Calculated properties

At the DFT (r2SCAN) level, Zn3AlAsS3 in Pmn21 shows a bulk modulus of 73 GPa.